Benchmark for Sr2NiScPO3 (P4/nmm)

Band gap. Calculations give 0.00 eV with GGA-PBEsol, 0.00 eV with HSE and 0.00 eV with r²SCAN. In the lab it is 0 eV (a metal, no gap).